Simulation summary

When undoped Cu2HgGeS4 (high-temperature orthorhombic, Pmn21) is measured, the band gap is 1.6 eV. When substitutional Sn on the Ge site (Sn_Ge) in wurtzite-stannite Cu2HgGeS4 (on 1 of 4 sublattice sites) is calculated with B1WC, the theoretical widest band gap in the vicinity of the Fermi level is 1.033 eV and the theoretical highest occupied to lowest unoccupied eigenvalue gap is 1.033 eV.
We ran HSE06 hybrid DFT on Zn substituting for Cr in Na3CrH6 (R-3) (1 in 7) and found that its theoretical widest band gap in the vicinity of the Fermi level is 1.920 eV, its theoretical highest occupied to lowest unoccupied eigenvalue gap is 1.109 eV, its M_tot per cell is 19 μ_B and its maximum spin magnetic moment on a single atom is 2.350 μ_B.